Calculated properties

formula, system, theory, remark, core-hole screening contribution to the Zn 2p3/2 BE shift relative to the substrate signal [eV]
hydroxylated wurtzite ZnO(0001) (5.6 bridging OH/nm²), "surface Zn atom (bonded to 4 O; 1.1 Å below the adsorbate-free surface's top heavy atom; one of 3 alike) beside reacted AlCl3 (split into AlCl2 (on O and Zn) and Cl (on Zn)), adsorption density 0.92 nm⁻²", r2SCAN ΔSCF on r2SCAN+rVV10 geometries, "its lab check passed, but had no case like this; the slab has an unscreened polarization field; other products may be lower", 0.30